First-principles data

Within HSE, a Ti atom occupying a Hf lattice site complexed with Li at an interstitial site in baddeleyite-type HfO₂ (charge 0, spin 1/2, about C1 symmetry, nucleus: O with 1 Ti at 2.02 Å and 2 Hf at 2.03 Å, 2.02 Å from the atom with the most spin) is found to have a principal ¹⁷O hyperfine value (smallest in size) of -2.29 MHz, a principal ¹⁷O hyperfine value (middle in size) of 4.44 MHz, a principal ¹⁷O hyperfine value (largest in size) of 4.97 MHz and a core-polarization part of the isotropic ¹⁷O hyperfine coupling of 0.42 MHz.